DFT results

hexagonal HfNi$_3$ (0001) surface in P6$_3$/mmc, film thickness 8.6 Å by PBE -> surface energy 2.0 J/m2
orthorhombic BC$_2$As in Pmm2, at a (100) biaxial strain of +1% by PBEsol -> lattice constant a 2.919 Å, lattice constant b 2.968 Å, lattice constant c 4.304 Å
Ag2NiSn in P4/nmm by PBEsol -> volume 16 Å³/atom
orthorhombic CuZnS$_2$ (010) surface in Pmc2$_1$, film thickness 13.0 Å by PBE -> mean distance to the nearest neighbour 2.272 Å, distance between the film's outermost nuclei 11.04 Å, shortest distance between two atoms 2.228 Å
rhombohedral copper indium selenide in R3m, substitutional Ga impurity at the In site, substituted fraction x = 1/7 by PBEsol -> lattice constant a 4.059 Å, lattice constant c 19.86 Å, mean distance from the doped site to its 4 nearest neighbours 2.465 Å, change in volume per atom -1.427 %
monoclinic ordered Ba$_{0.5}$Sr$_{0.5}$TiO$_3$ in Pm, neutral Sr antisite on the Ti site, pure-element reservoirs, 30-atom supercell by PBE (remark: doubtful: it includes the strain energy of another functional's geometry) -> formation energy 8.1 eV
Mo2GaC MAX phase in P63/mmc, neutral O interstitial, 32-atom cell by PBEsol -> largest shift of a host atom 0.174 Å
V2MnCo in P4/mmm by rev-vdW-DF2 -> calculated band gap 0.0 eV
γ-molybdenum monocarbide (11$\bar{2}$0) surface in P$\bar{6}$m2, film thickness 8.7 Å by PBEsol -> density of states within about 0.2 eV of the Fermi level 0.463 states/eV per atom
trigonal WSSe in P$\bar{3}$m1, neutral W vacancy, supercell of 24 atoms by PBEsol (remark: doubtful: the moment doesn't fit the electron count, so bands are partly filled on this k-mesh) -> net spin moment of the cell 0.999 μB, largest spin moment on one atom 0.101 μB
rhombohedral GaAlO$_3$ (11$\bar{2}$0) surface in R3c, film thickness 7.3 Å by PBE+D3(BJ) (remark: doubtful: it includes the strain energy of another functional's geometry) -> surface energy 2.1 J/m2
ZrTiO4 in Pc by PET-OMat-S (machine-learned potential) -> volume 11 Å³/atom
TiCr3Al2C2 in P3m1 by AM05 -> density of states within about 0.4 eV of the Fermi level 0.688 states/eV per atom
rhombohedral InBNSb in R3m, neutral Sb antisite on the In site, pure-element reservoirs, 28-atom supercell by PBEsol -> formation energy 1.9 eV
trigonal ordered Ga$_{0.5}$Al$_{0.5}$N (11$\bar{2}$0) surface in P3m1, film thickness 9.4 Å by PBEsol -> surface energy 2.1 J/m2
tetragonal RhCo$_3$Ni$_4$Al$_8$ in P4/mmm, substitutional Cd impurity at the Al site (site 1 of 4), Cd doping level: 12.5% by LDA -> lattice constant a 2.838 Å, lattice constant c 23.32 Å, mean distance from the doped site to its 14 nearest neighbours 2.786 Å, change in volume per atom 2.926 %
InGaSeTe in R3m by LDA (remark: without LO-TO splitting) -> highest zone-center phonon frequency 254 cm-1
Li2TaNbO6 in R-3, (11-20) surface, 7.8 Å film by WC (remark: doubtful: the cell's symmetry or starting geometry may have kept it from a lower structure) -> electron affinity 4.3 eV
orthorhombic Ni$_2$GaBi (010) surface in Pmc2$_1$, film thickness 6.0 Å by PBEsol -> surface energy 0.7 J/m2
trigonal Sr$_2$CaF$_6$ in P$\bar{3}$m1, neutral Sr antisite on the Ca site, supercell of 36 atoms by LDA -> mean outward shift of the defect site's first shell of neighbours 0.079 Å, largest shift of a host atom 0.106 Å
ScBi$_3$Sb$_4$Se$_4$Te$_8$, sheet by MACE-MPA-0 (machine-learned potential) -> formation energy -0.4 eV/atom
In2GaAlO6 in P-6m2, neutral Al-on-In antisite, 30-atom cell, from the pure elements by PBE+D3(BJ) (remark: doubtful: it includes the strain energy of another functional's geometry) -> formation energy -2.8 eV
tetragonal Th$_3$Al$_2$ in P4/mbm, neutral Th self-interstitial, supercell size: 30 atoms, chemical potential limit: Th-rich by PBEsol -> formation energy 2.7 eV
trigonal EuZn$_2$PAs (11$\bar{2}$0) surface in P3m1, film thickness 8.2 Å by r²SCAN (remark: doubtful: it includes the strain energy of another functional's geometry) -> surface energy 0.8 J/m2
trigonal Cd$_2$ZnTe$_3$ in P3m1, substitutional In impurity at the Zn site, substituted fraction x = 1/4 by MACE-MPA-0 (machine-learned potential) -> substitution energy 0.6 eV
trigonal SnSi$_5$ in P3m1 by r²SCAN -> calculated band gap 0.2 eV
ilmenite-type magnesium metasilicate by PBE -> formation energy -2.7 eV/atom; vs lab value: formation enthalpy = -1486.6 kJ/mol (ilmenite, 298.15 K)
tetragonal Hf$_3$TaC$_4$ in P4/mmm by PBEsol -> lattice constant a 3.227 Å, lattice constant c 9.106 Å
In2GaAl3N6 in P3m1, neutral H interstitial, 36-atom cell, from the pure elements by PBE+D3(BJ) (remark: doubtful: it includes the strain energy of another functional's geometry) -> formation energy 1.4 eV
Zn2Mn3O8 in P63mc, Al substituting for Zn (6-fold site), 1 in 4 by PBEsol -> lattice constant a 5.685 Å, lattice constant c 9.115 Å, mean distance from the doped site to its 6 nearest neighbours 1.934 Å, change in volume per atom -2.598 %
monoclinic In$_3$Ga$_3$Se$_4$Te$_2$ in Cm by PBE+D3(BJ) -> hole mass (harmonic mean over directions) 0.133 m_e
fluorite CdF2 in Fm-3m by PBEsol0 -> calculated band gap 5.8 eV; vs lab value: band gap = 8.0 eV (cubic fluorite)